single H atom inserted into amorphous Ni$_{50}$Zr$_{50}$, mean of the per-cell values / r²SCAN on a learned potential's geometries (remark: a learned potential made the glass) / mean hop length along the easiest endless path: 1.3 Å